Calculated properties

Within HSE06 (relaxed in HSE06), an O vacancy in amorphous In-Ga-Zn oxide (In:Ga:Zn = 3:2:1) (remark: a learned potential made the glass; not checked against measurements; the RPA puts such levels lower in energy) is found to have a standard deviation over samples of the +2/0 transition level, between each charge's most stable site of 0.20 eV.